First-principles data

| formula | system | method | remark | log10 k at 100 °C (high-pressure limit, k in cm³ molecule⁻¹ s⁻¹) | log10 k at 200 °C (high-pressure limit, k in cm³ molecule⁻¹ s⁻¹) | log10 k at 300 °C (high-pressure limit, k in cm³ molecule⁻¹ s⁻¹) | log10 k at 400 °C (high-pressure limit, k in cm³ molecule⁻¹ s⁻¹) |
|---|---|---|---|---|---|---|---|
| gas-phase oxidative addition Ru(acac)2(CO) + NH3 → RuH(acac)2(NH2)(CO) | acac: acetylacetonate | transition-state theory with Eckart tunneling on ωB97M-V//ωB97X-D3(BJ) | this method missed its lab check on rates; may be far slower at low pressure; the pair may be trapped as a complex | -42.1 | -36.0 | -32.0 | -29.1 |